Computed values

crystal	space group	system	theory	remark	result	experiment
rhombohedral RbLaIn₂Cl₆	R3	-0.8% (101̄0) biaxial strain	PBEsol	without LO-TO splitting	highest-frequency Γ mode without LO–TO splitting 241 cm⁻¹	-
orthorhombic CaLaIn₄	Imm2	uniaxial strain ε = -1% along [100]	PBEsol	-	density of states N(E) averaged over approximately E_F ± 0.2 eV 0.555 states/eV per atom; strain energy per atom 0.532 meV atom⁻¹; uniaxial tensile stress (negative in compression) -0.692 GPa	-
monoclinic Cu₂CdPbS₂Se₂	C2	+2.4% shear, axes [010] and [100]	r2SCAN	-	density of states N(E) averaged over approximately E_F ± 0.2 eV 0.221 states/eV per atom; strain energy per atom 1.155 meV atom⁻¹; shear stress σ_s 0.653 GPa	-
MnRhCoSi	F-43m	-	r²SCAN+rVV10	-	net magnetization 1.25 Bohr magnetons per atom	-
Ga5As4P	Imm2	-	HSE06	-	mean atomic volume 22.4 Å3/atom	-
tetragonal ordered Y₃CuAl₀.₅In₁.₅	I4mm	-	PET-MAD-S 1.6 (machine-learned potential)	-	heat of formation -0.47 eV atom⁻¹	-
orthorhombic Y₂HfO₅	Cmcm	-	PBEsol	-	mean atomic volume 15.3 Å3/atom	-
orthorhombic Ru₂AgCu₃	Amm2	-	PET-OMat-S (machine-learned potential)	-	Hill-averaged shear modulus G_H 30.77 GPa; polycrystalline Young's modulus (Hill) 86.98 GPa; ν_H 0.413; polycrystalline P-wave velocity 4.543 km s⁻¹; shear sound speed (polycrystalline) 1.748 km s⁻¹; Debye temperature from elastic wave velocities 246.3 K	-
tetragonal ZrFe₂Si₂	I4/mmm	constrained to the GdFe₂Si₂ lattice	WC	-	density of states N(E) averaged over approximately E_F ± 0.2 eV 0.756 states/eV per atom	-
cubic ordered Mg₀.₇₅Zn₀.₂₅Te	P4̄3m	+4.5% (111) biaxial strain	r²SCAN+D3(BJ)-ATM	-	lowest optical-branch frequency at the BZ center (negative for an imaginary mode) 61.30 cm⁻¹; average high-frequency dielectric constant 5.622; n_avg (long-wavelength limit, mean over directions) 2.371	-
orthorhombic BeHg₃Se₂Te₂	Cmm2	-	mBJ	-	computed E_g 0.72 eV	-
tetragonal MgCuPd₂	P4/mmm	-	HSE06	-	average band velocity magnitude at E_F 10.98 10⁵ m/s; Hill-averaged shear modulus G_H 54.06 GPa; polycrystalline Young's modulus (Hill) 141.4 GPa; elastic modulus C11 210.8 GPa; elastic modulus C12 55.90 GPa; elastic modulus C13 102.6 GPa	-
trigonal RbMgSbI₆	P312	external pressure of 6 GPa	PET-OMAD-S (machine-learned potential)	-	mean atomic volume 34.2 Å3/atom	-
tetragonal SrRuSi₃	I4mm	constrained to the SrRuGe₃ lattice	PBEsol	-	(ρλ)_c 18.54 10⁻¹⁶ Ω m²	-
orthorhombic ordered Sc₀.₂₅In₀.₅Al₀.₂₅N	Amm2	-	PET-OMat-S (machine-learned potential)	without LO-TO splitting	highest-frequency Γ mode without LO–TO splitting 624 cm⁻¹	-
tetragonal TiRh₄	I4/mmm	constrained to the CrRh₄ lattice	PBEsol	without LO-TO splitting	highest-frequency Γ mode without LO–TO splitting 270 cm⁻¹	-
hexagonal Zn₂NiSi	P6₃/mmc	-	r2SCAN	-	mean atomic volume 13.1 Å3/atom	-
chalcopyrite copper indium telluride	-	-	HSE06	-	heat of formation -0.43 eV atom⁻¹	formation enthalpy -107.1 kJ/mol
monoclinic ordered SrZn₀.₅Cd₀.₅OTe	Cm	-	MS2	doubtful: it includes the strain energy of another functional's geometry	ΔH_mix relative to SrZnOTe (Cmc21) and SrCdOTe (Cmc21) -5.600 meV atom⁻¹	-
HfTeSe	C2/m	-	optB88-vdW	-	lowest optical-branch frequency at the BZ center (negative for an imaginary mode) 54.69 cm⁻¹	-
trigonal AgB	P3̄m1	-	r2SCAN	-	mean atomic volume 12.9 Å3/atom	-
HfNb4	C2/m	-	PET-OMat-S (machine-learned potential)	-	lowest optical-branch frequency at the BZ center (negative for an imaginary mode) 68.11 cm⁻¹	-
monoclinic SnPt₃S₈	C2/m	-	PET-MAD-S 1.6+D3(BJ) (machine-learned potential)	-	lowest optical-branch frequency at the BZ center (negative for an imaginary mode) 33.59 cm⁻¹	-
trigonal Zn₂SnS₂Se	P3m1	-	PBEsol	-	heat of formation -0.49 eV atom⁻¹	-